How well do first-principles methods describe MgIn3 (Pm-3m)?

Lattice constant a. Calculations give 4.593 Å with r2SCAN, 4.51 Å with LDA, 4.568 Å with PBEsol and 4.662 Å with PBE. Experiment gives 4.6 Å (L1_2 (AuCu3 type)).